Ti2Co3Ni2Al3 (#99), at 8 gigapascals / PBEsol / volume: 11.5 Å³ per atom
Au2SiSe2S (Cmc21) / MACE-MPA-0 (machine-learned potential) (remark: doubtful: it relaxed to a cell whose proportions differ from the given one's by over 8%) / formation energy: -0.30 eV per atom